Calculated properties

Calculations on the reaction Al(CH3)2* + RhCl3* → Al(CH3)2Cl* + RhCl2* on Rh(111) with r2SCAN+rVV10//rev-vdW-DF2 (remark: the same calculation in rev-vdW-DF2 missed its lab check; close to its periodic image, so may depend on the cell's size; only an estimate, as no saddle converged; the slab's lower magnetic state isn't used; the top lies below the separated reactants or products) yield a reaction barrier referenced to the separately adsorbed reactants of -0.01 eV.